Crystal & Symmetry & Case & Method & Remark & Result \\
\hline
SnPtS$_{2}$Te$_{2}$ & #10 & - & rVV10 & doubtful: it relaxed to a cell whose proportions differ from the given one's by over 8% & DOS within ~0.4 eV of E$_{F}$ 0.297 states/eV per atom \\
ordered Sn$_{0.2}$Si$_{0.2}$Ge$_{0.6}$ & #12 & - & GGA-PBEsol & - & DOS within ~0.4 eV of E$_{F}$ 0.067 states/eV per atom; highest Gamma-point phonon wavenumber of the calculated cell 438.0 cm-1; mixing energy relative to SnSi$_{4}$ and SnGe$_{4}$ in the C2/m structure 1.680 meV per atom \\
WTiSe$_{3}$Te & #156 & (0001) biaxial strain, ε = -4.5% & rev-vdW-DF2 & - & DOS within ~0.4 eV of E$_{F}$ 0.430 states/eV per atom; ΔE vs. the undeformed cell 44.97 meV per atom; half-trace of the in-plane stress tensor (compression negative) -7.314 GPa \\
TaAu2 & P6/mmm & - & GGA-PBEsol & - & DOS within ~0.4 eV of E$_{F}$ 0.331 states/eV per atom; highest Gamma-point phonon wavenumber of the calculated cell 183.9 cm-1 \\
La2Ag4Zn3In & Amm2 & - & r²SCAN & - & DOS within ~0.4 eV of E$_{F}$ 0.626 states/eV per atom; G$_{H}$ 9.74 GPa; Young's modulus (Voigt–Reuss–Hill average) 28.01 GPa; highest Gamma-point phonon wavenumber of the calculated cell 220.8 cm-1; Poisson's ratio (Hill) 0.437; v$_{L}$ (polycrystal) 3.358 km/s \\
Cu$_{3}$SbTe$_{3}$S & #160 & - & r²SCAN & - & DOS within ~0.4 eV of E$_{F}$ 0.476 states/eV per atom; highest Gamma-point phonon wavenumber of the calculated cell 278.8 cm-1; mixing energy relative to Cu$_{3}$SbS$_{4}$ and Cu$_{3}$SbTe$_{4}$ in the P$\bar{4}$3m structure 29.89 meV per atom \\
Sc$_{4}$TiVPd$_{6}$ & #12 & - & r2SCAN+rVV10 & doubtful & DOS within ~0.4 eV of E$_{F}$ 0.728 states/eV per atom; spin polarisation near the Fermi level 4.80 %; largest atomic spin magnetic moment 2.662 μB \\
ZrMn$_{2}$B$_{4}$ & #44 & - & r²SCAN & - & DOS within ~0.4 eV of E$_{F}$ 0.335 states/eV per atom; spin polarisation near the Fermi level 13.92 %; highest Gamma-point phonon wavenumber of the calculated cell 960.1 cm-1; largest atomic spin magnetic moment 2.721 μB; mixing energy relative to Zr$_{3}$B$_{4}$ and Mn$_{3}$B$_{4}$ in the Immm structure 140.0 meV per atom \\